Calculated properties

## HCl-induced splitting of the Si–N bond in a water-solvated silicon nitride cluster (Si(OH)3-N(SiH3)2), direct reaction with 1 M pre-associated etchant without forming an adduct, 3 extra explicit solvent waters
ωB97M-V/C-PCM//B3LYP-D4 results
remark: this method missed its lab check; the change with temperature is unreliable; ωB97M-V's Si-N barriers are far below those from measured etch rates
log₁₀(k_TST/s⁻¹) per bond (80 °C, [preassociated etchant] = 1 M): 4.1

## the aqueous cleavage of the Si-C bond of SiF-CH2 at a corner of the cage Si4(CH2)6, whose other corners bear H (a cluster model of SiC) by water, 3 further explicit waters, in pure water, associative path
r2SCAN-D4/SMD//B3LYP-D4 results
remark: this method missed its lab check; the change with temperature is unreliable
decadic logarithm of the Eyring–Polanyi rate per bond in s⁻¹ at 80 °C in neat water: -14.6
decadic logarithm of the Eyring–Polanyi rate per bond in s⁻¹ at 160 °C in neat water: -10.8

## the aqueous cleavage of the Si-O bond of Si(CH2SiH3)(OH)2-OSiH3 (a cluster model of a low-k film or a silane's monolayer) by acid hydrolysis with H3O⁺, 3 further explicit waters, etchant at 1 mol/L, associative path
LC-ωPBE-D3(BJ)/SMD//B3LYP-D4 results
remark: this method missed its lab check; the change with temperature is unreliable; probably too high, as the hydronium must stay beside the bond
per-bond log10 TST rate (rate in s⁻¹) for 1 M etchant at T = 80 °C: -3.5
per-bond log10 TST rate (rate in s⁻¹) for 1 M etchant at T = 160 °C: -2.3

## splitting of the Si–N linkage of Si(OSiH3)2(NH2)-NHSiH3 (a molecular model of silicon oxynitride) by a molecule of H3PO4 in aqueous media, 3 extra explicit H2O, [etchant] = 1 M, associative pathway
PBE0-D3(BJ)/SMD//B3LYP-D4 results
remark: this method missed its lab check; the change with temperature is unreliable; probably overstates the barrier, as another protonated group would leave first; ωB97M-V's Si-N barriers are far below those from measured etch rates
per-bond log10 TST rate (rate in s⁻¹) for 1 M etchant at T = 80 °C: 7.7
per-bond log10 TST rate (rate in s⁻¹) for 1 M etchant at T = 160 °C: 6.5

## the aqueous cleavage of the Si-O bond of Si(CH3)(OH)2-OH (a cluster model of a low-k organosilicate) by F⁻, 3 further explicit waters, etchant at 1 mol/L, associative path
DLPNO-CCSD(T)/CBS//B3LYP-D4 plus ωB97M-V/SMD solvation results
remark: this method missed its lab check; the change with temperature is unreliable
per-bond log10 TST rate (rate in s⁻¹) for 1 M etchant at T = 80 °C: -1.7

## Ge–O bond scission by HCl in water for GeH2(GeH3)–OH (a cluster model of Ge), 3 extra explicit H2O, [preassociated etchant] = 1 M, associative mechanism
r2SCAN-D4/SMD//B3LYP-D4 results
remark: this method missed its lab check; the change with temperature is unreliable
log₁₀(k_TST/s⁻¹) per bond (80 °C, [preassociated etchant] = 1 M): 7.9

## aqueous cleavage of the Si-O bond of Si(OCH3)2(CH=CH2)-OCH3 by acid hydrolysis with H3O⁺, 3 extra explicit H2O, [etchant] = 1 M, associative pathway
ωB97M-V/C-PCM//B3LYP-D4 results
remark: this method missed its lab check; the change with temperature is unreliable; probably too high, as the hydronium must stay beside the bond
per-bond log10 TST rate (rate in s⁻¹) for 1 M etchant at T = 80 °C: -0.2
per-bond log10 TST rate (rate in s⁻¹) for 1 M etchant at T = 160 °C: 0.5

## the aqueous cleavage of the Si-O bond of Si(OH)F2-OSiH3 (a cluster model of SiO2) by water (helped by NH4⁺), 3 further explicit waters, etchant at 1 mol/L, associative path
PBE0-D3(BJ)/SMD//B3LYP-D4 results
remark: this method missed its lab check; the change with temperature is unreliable
per-bond log10 TST rate (rate in s⁻¹) for 1 M etchant at T = 80 °C: 3.7